According to PBEsol ΔSCF on HSE06 geometries, an As atom (bonded to 1 Ga at 2.46 Å, 1 Al at 2.51 Å and 1 In at 2.69 Å; 0.0 Å from the defect's centre; 0.8 Å into the In0.5Ga0.5As from the interface) at an As dangling bond (backed by one Al, one Ga and one In) (charge -1; 0.8 Å into the In0.5Ga0.5As from the interface) in a stack of Al₂O₃ on arsenic-terminated (001) In₀.₅Ga₀.₅As (remark: atoms' shifts narrowly missed their lab check; one small model of the interface; the alloy is an ordered stand-in) has an EB(As 3d, with defect) − EB(As 3d, same atom without defect) of -1.17 eV, an As 3d initial-state shift referenced to the same atom without the defect of -0.87 eV and a core-hole screening contribution to the As 3d shift with respect to the same atom in the absence of the defect of -0.30 eV.